Calculated properties

Crystal  Case  Method  Remark  IR band intensity per simulation cell (sum over both field directions parallel to the surface) [km/mol]
α-cristobalite SiO2(101) surface with 4.9 single silanol groups per nm²  band of the O-H stretch of OH bonded to Hf (the 3rd highest in wavenumber of 3 such; one mode per cell) at the reacting site before the step Hf-O-H* + InMe3 → Hf-O-InMe2* + CH4 (earlier: HfCl4 binds at O-H and loses Cl as HCl, then H2O replaces the grafted group's Cl with OH, releasing HCl (three times)), slab model with a cell area of 1.6 nm²  PBEsol  not checked against measurements; rough, from few k-points  51